Calculated properties

| Formula | Space group | System | Theory | Result |
|---|---|---|---|---|
| rhombohedral Rb3Cl2 | R-3m | wavelength: 532, thickness: 10 | r2SCAN | a* (+ red, − green) -19; CIE b* 60; chroma in the L*a*b* color space 63; solar absorptivity of a planar surface 67 %; luminous transmittance in daylight (10 nm film) 91 %; hyperbolic bandwidth 1.24 eV |
| tetragonal RhBa2O4 | I4/mmm | wavelength: 633, thickness: 200 | PBEsol | a* (+ red, − green) 6; CIE b* 0.00; chroma in the L*a*b* color space 6; solar absorptivity of a planar surface 70 %; luminous transmittance in daylight (200 nm film) 3 %; hyperbolic bandwidth 0.86 eV |